Computed values

formula  symmetry  system  method  ionization potential [eV]
Br2FY  P6_3/mmc  2D sheet, thickness 1 layer  rSCAN  7.90